Compound	Functional	Remark	Energy change of the surface reaction, each species adsorbed on its own [eV]
the reaction Ru(C2H5)* + O* → Ru(C2H4)* + OH* on Ru(0001)	rev-vdW-DF2	this method puts whole depositions too far uphill	0.38
CH2CCH* dissociation to CHCCH* + H* at the (321) surface of molybdenum	optB88-vdW//rev-vdW-DF2	not checked against measurements	-0.39